compound & symmetry & system & method & remark & result \\
\hline
pristine Ru(0001) & - & C atom (in C2H6ClSi; bonded to 3 H and Si) of reacted SiMe2Cl2 (split into C2H6ClSi (on Ru) and Cl (on Ru)), adsorbate coverage of 0.99 per nm² & RPBE ΔSCF on r2SCAN+rVV10 geometries & its lab check passed, but had no case like this; other products may be lower & core-level C 1s binding energy (from the Fermi level, calibrated to one measured line) 283.84 eV \\
ordered Mg$_{0.5}$Cd$_{0.5}$Ag & Fm-3m & single-crystalline, specularity parameter p = 0, average over crystal orientations & r2SCAN with spin–orbit coupling + a Boltzmann size-effect model & not checked against measurements; its bulk resistivity comes from a calculation that missed its lab check & square-wire resistivity at 295 K (5 nm wide) 22.8 μΩ cm; square-wire resistivity at 295 K (10 nm wide) 13.6 μΩ cm; square-wire resistivity at 295 K (20 nm wide) 8.99 μΩ cm; square-wire resistivity at 295 K (50 nm wide) 6.18 μΩ cm \\
gas-phase dissociative electron attachment e⁻ + InH2Ph → InHPh⁻ + H & - & - & B2GP-PLYP-D3(BJ)//ωB97X-D3(BJ) & not checked against measurements & thermochemical threshold energy at 0 K 1.39 eV \\
gaseous RuBr & - & name: ruthenium monobromide & binary-encounter-Bethe (BEB) theory on Hartree-Fock orbitals with an ωB97M-V threshold & not checked against measurements; its ionization threshold is unsure; Hartree-Fock's electronic state may differ from DFT's & electron-impact ionization rate coefficient (Maxwellian electrons, kT = 2 eV) 7.3e-16 m³/s; electron-impact ionization rate coefficient (Maxwellian electrons, kT = 3 eV) 4.6e-15 m³/s; electron-impact ionization rate coefficient (Maxwellian electrons, kT = 5 eV) 2.3e-14 m³/s; electron-impact ionization rate coefficient (Maxwellian electrons, kT = 10 eV) 9.5e-14 m³/s \\
hydroxylated α-Al2O3(0001), with 15.3 bridging OH per nm² & - & ordered monolayer of the silanetriol C10H7F17O3Si (O-H* + R-Si(OH)3 → O-Si(OH)2R* + H2O, R = 1H,1H,2H,2H-perfluorodecyl) & r2SCAN+rVV10 on rev-vdW-DF2 geometries & not checked against measurements; the silanes aren't cross-linked; a small difference, which magnifies errors & reaction energy per added molecule (on going from 2.56 to 3.41 per nm², negative if favourable) -1.1 eV \\
TaC & Fm-3m & randomly distributed substitutional Si on Ta sites, defect-to-lattice-site ratio 12.0:100, corresponding to 24% of the tantalum positions & r2SCAN on PBEsol geometries & - & rough share of the projected density of states at the Fermi level (on Ta) 78 %; rough share of the projected density of states at the Fermi level (on C) 16 %; rough share of the projected density of states at the Fermi level (on Si) 6 % \\
the reaction HCOOH* → HCOO* + H* on Mo(110) precovered with 2.3 (Cp) per nm² & - & 1.75 nm² cell & harmonic transition-state theory on rev-vdW-DF2 & this method missed its lab check on clean surfaces' barriers; any barrier to entering the layer is left out & log10 of the reaction probability per collision from the gas (300 °C, if the layer doesn't block it) 0.0 \\
reaction RhO(EtCp)* → RhO* + (EtCp)* on Rh(111) & - & - & harmonic transition-state theory on optB88-vdW//rev-vdW-DF2 & the same calculation in rev-vdW-DF2 missed its lab check on barriers; DFT didn't follow the whole path & log10 of the forward rate constant in s⁻¹ (200 °C) 3.1; log10 of the forward rate constant in s⁻¹ (300 °C) 4.6; log10 of the forward rate constant in s⁻¹ (400 °C) 5.8; log10 of the backward rate constant in s⁻¹ (300 °C, per site at unit coverages) 7.1 \\
initially bare β-Si3N4(10-10), after replacing 2.3 N per nm² by 3 F each & - & 1.32 nm² cell & HSE06//r2SCAN+rVV10 & a rebuilt layer, which a real surface needn't reach & shift of the vacuum level from the unmodified surface (against the potential deep in the slab) 0.95 eV \\
GaEt3 adsorbed on α-quartz SiO2(0001) with 9.7 geminal silanols per nm² & - & coverage 0.70 per nm², intact & ωB97M-V//r2SCAN+rVV10 & the same calculation in r2SCAN+rVV10 missed its lab check & adsorption energy (negative if bound) -0.95 eV \\
melt-quenched amorphous InGaZnO$_4$ (quench rate 270 K/ps) & - & O atom (neighbours In at 2.03 Å (which has 5 O), In at 2.07 Å (5 O), In at 2.10 Å (6 O); 2.58 Å from the defect) at an O vacancy holding one H (charge +1; as H on metal; the missing O was bonded to 1 In and 3 Zn; nearest metals Zn at 1.9 Å, Zn at 2.3 Å, In at 2.6 Å, Zn at 2.9 Å and Ga at 3.2 Å) & r2SCAN ΔSCF & not checked against measurements; a learned potential made the glass; includes a lasting rearrangement of the glass; without the cell's charged background, about 0.2 eV higher per unit of positive charge & core-level O 1s binding-energy shift (relative to its element's mean in the defect-free film) -0.68 eV \\
the gas-phase dissociative ionization e⁻ + Mo(acac) → Mo⁺ + acac + 2 e⁻ & - & acac: acetylacetonato & B2GP-PLYP-D3(BJ)//ωB97X-D3(BJ) & not checked against measurements; a ground state's spin is unsure & thermochemical threshold energy at 0 K 10.27 eV \\
adsorbed AlCl on the Al/Sc-terminated (111) surface of Al$_3$Sc & - & slab area 1.16 × 10⁻¹⁴ cm² per cell & rev-vdW-DF2 & lies above a mixture of thinner and denser layers in rev-vdW-DF2 & work function (3.4 per nm²) 4.38 eV; work function (7.7 per nm²) 4.96 eV; work function (8.6 per nm²) 5.32 eV; mean Bader charge per adsorbate (8.6 per nm²) -0.16 e \\
WSi$_2$ & I4/mmm & Si-site N at a (110) planar stacking fault (SF), displacement vector 1/4[1-11] & RPBE on r2SCAN geometries & not checked against measurements; a lower structure may be missing & segregation energy (on the site nearest the fault plane, negative if bound) -0.747 eV \\
product complex for MoOF$_4$ + Si(NH$_2$)$_3$ → MoF$_4$ + Si(O)(NH$_2$)$_3$ in the gas phase & - & doublet; second reactant: a molecular model of a K centre, which is a threefold Si with an unpaired electron; surface modeled: silicon nitride & ωB97M-V//ωB97X-D3(BJ) & not checked against measurements & enthalpy at 298 K relative to the separated reactants -358.6 kJ/mol \\
Hf$_{0.5}$Zr$_{0.5}$O$_2$:Sr (Pca2₁, 3.12% cation-site substitution, 1.56% of O sites vacant for charge balance) & - & (001) film, ε$_{xx}$ = ε$_{yy}$ = -1%, single SQS cell (Zr$_{16}$Hf$_{15}$SrO$_{63}$) & DFT (r2SCAN) & not checked against measurements & mean static permittivity (at fixed strain) 22.9; static permittivity normal to the film (at fixed strain) 24.9; mean optical permittivity 4.83; static permittivity along the long axis a (at fixed strain) 20.1; static permittivity along b (at fixed strain) 23.8; static permittivity along the polar axis c (at fixed strain) 24.9 \\
monoclinic (P21/c) ZrO2 with S on 6.25% of the anion sites & - & stress-free, Zr32O60S4 cell & r2SCAN+rVV10 & - & effective coordination number of Zr 6.5; mean bond length of Zr 2.159 Å; effective coordination number of O 3.4; mean bond length of O 2.152 Å; effective coordination number of S 3.8; mean bond length of S 2.592 Å \\
TiF$_4$ on clean CoSi$_2$(111) with a Si-Co-Si trilayer termination & - & molecular adsorption, coverage 0.91 nm⁻² & rev-vdW-DF2 & not checked against measurements & adsorption energy (negative if bound) -0.62 eV \\
interstitial H near the interface of monoclinic HfO2(001) on amorphous SiO2 & - & 0.5 Å into the amorphous SiO2 from interface 1, bonded to 1 O at charge +1, bonded to 2 Hf at charge -1 & hybrid DFT (HSE06) & one site in one model; shallow levels aren't counted; its depth differs with its charge & stable charge with the Fermi level at the VBM of monoclinic HfO2 1 e; stable charge with the Fermi level at the CBM of monoclinic HfO2 -1 e \\
β-Ga$_2$O$_3$ & - & vacancy–C complex ($\mathrm{V_{O}}$–$\mathrm{C_{O}}$), charge +2, on the O site with 4 Ga at 1.87 to 2.08 Å and the O site with 3 Ga at 1.84 to 1.94 Å, atom: Ga with 4 O at 1.88 to 2.19 Å and 1 C at 1.97 Å, 2.0 Å from the defect & PBEsol ΔSCF on r2SCAN geometries & such values missed their lab check, which had only other elements & core-level Ga 2p binding-energy shift (relative to the same site in the perfect crystal) 0.43 eV; core-level Ga 2p binding-energy shift (relative to the mean over Ga's sites in the perfect crystal) 0.36 eV \\
freestanding (11-20)-oriented film of wurtzite ZnO (P63mc, 8 cation layers thick) & - & before adsorption & r2SCAN on r2SCAN+rVV10 geometries & not checked against measurements & surface energy (mean of both faces) 1.17 J/m²; energy relative to the bulk wurtzite (P63mc) phase 264.9 meV per cation; magnitude of the difference between its faces' vacuum levels 0.01 eV \\
N-for-O substitution in amorphous In-Zn oxide with 1 In to every 2 Zn & - & in place of an O atom that was bonded to Zn at 1.95 and 1.98 Å and In at 2.17 and 2.28 Å, Fermi level at the bottom of the conduction band, with 1/2 N$_2$ and 1/2 O$_2$ as references & DFT (r2SCAN) & a learned potential made the glass; not checked against measurements, and a related check on crystals missed; a single hole may be bound too weakly; one site in one model & formation energy (charge 0) 4.61 eV \\
gas-phase reaction AlMe2(NC4H8) → AlMe2 + NC4H8 & - & NC4H8: pyrrolidino & ωB97M-V//PBE0-D3(BJ) & not checked against measurements & bond dissociation enthalpy at 298 K 398.7 kJ/mol; Gibbs energy of reaction at 298 K and 1 bar 347 kJ/mol; Gibbs energy of reaction at 500 K and 1 bar 309 kJ/mol; Gibbs energy of reaction at 700 K and 1 bar 271 kJ/mol \\
SiC & P63mc & Cu on Si's site at the C core of the basal 30° Shockley partial, 4H polytype, Burgers vector 1/3⟨1-100⟩, line along ⟨11-20⟩, glide plane (0001), core structure: glide set, with its core atoms paired along the line, one defect per 12.3 Å of line & DFT (r2SCAN) & - & distance from Cu to its nearest atom (in the bulk, charge -1) 1.99 Å; Löwdin charge of Cu (in the bulk, charge -1) 1.12 e; Hirshfeld moment of Cu (in the bulk, charge -1) 0.62 μB \\
amorphous indium gallium zinc oxide with an atomic ratio of In:Ga:Zn = 5:1:3 & - & In atom (bonded to 5 O; 2.47 Å from the defect) at an O vacancy holding one H (charge -1; as H on metal; the missing O was bonded to 3 In and 1 Zn; nearest metals In at 1.7 Å, Zn at 2.1 Å, In at 2.5 Å, In at 2.6 Å and In at 3.4 Å) & LAK on r2SCAN geometries & such values missed their lab check, which had only other elements; a learned potential made the glass; it may ionize in a larger cell; metals trap two of the electrons, and in HSE06 such forms are almost never as stable as charge +1 & quadrupole coupling C_Q of ¹¹⁵In 188 MHz \\
N$_2$F$_4$ → NF$_2$ + NF$_2$ (gas phase) & - & parent molecule: tetrafluorohydrazine & PBE0-D3(BJ)//ωB97X-D3(BJ) & not checked against measurements & bond dissociation energy at 0 K 0.62 eV \\
dissociative electron attachment to gas-phase SnH$_2$F$_2$ yielding SnH$_2$F⁻ + F & - & - & r2SCAN-D4//ωB97X-D3(BJ) & not checked against measurements & thermochemical threshold energy at 0 K 2.71 eV \\
gas-phase dissociative ionization e⁻ + Cu(acac)(C2H4) → Cu(acac)⁺ + C2H4 + 2 e⁻ & - & acac: acetylacetonato & PBE0-D3(BJ)//ωB97X-D3(BJ) & not checked against measurements; the double hybrid and the other functionals disagree & thermochemical threshold energy at 0 K 9.14 eV \\
B31 NiSi & - & migration of the N interstitial, path: the lowest for long-range travel along one line & RPBE & a rival form or path lies close; not checked against measurements & lowest principal value of the saddle's elastic dipole less the ground state's orientation average (positive if it expands the crystal) -6.8 eV; middle principal value of the saddle's elastic dipole less the ground state's orientation average (positive if it expands the crystal) 0.9 eV; highest principal value of the saddle's elastic dipole less the ground state's orientation average (positive if it expands the crystal) 10.0 eV \\
t-HfO$_2$ (112) slab in vacuum (P42/nmc, 8 cation layers) & - & hkl in the 3.6 × 3.6 × 5.2 Å cell setting, 1×2 surface supercell, pristine surfaces & PBEsol on r2SCAN+rVV10 geometries & not checked against measurements; it may have no barrier to the lower form; only metastable & surface energy (mean of both faces) 1.69 J/m²; energy relative to the bulk monoclinic (P21/c) phase 612.9 meV per cation; magnitude of the difference between its faces' vacuum levels 0.00 eV \\
gaseous GaCl2(OSiH3)⁺ & - & doublet, cation of: dichloro(siloxo)gallium & ωB97X-D3(BJ) & - & Hirshfeld charge on the Ga atom 0.72 e; least positive Hirshfeld charge on one Cl atom -0.04 e; most positive Hirshfeld charge on one Cl atom 0.09 e; Hirshfeld charge on the siloxo ligand 0.23 e; Hirshfeld spin population on the Ga atom 0.02; lowest Hirshfeld spin population on one Cl atom 0.00 \\
InGaZnO4 (R3m) with Si on 25% of the In sites (3.1×10²¹ cm⁻³) & - & crystal with Ga and Zn in separate layers, periodic array of neutral dopants, at the undoped r2SCAN lattice, no spin-orbit coupling & DFT (r2SCAN) & the same calculation in HSE06 missed its lab check & calculated change in the band gap (undoped host with as many electrons in jellium) -0.003 eV; rise of the absorption edge (undoped host with as many electrons in jellium) 1.999 eV; optical effective mass (undoped host with as many electrons in jellium) 0.656 m_e; unscreened plasma energy (undoped host with as many electrons in jellium) 2.54 eV \\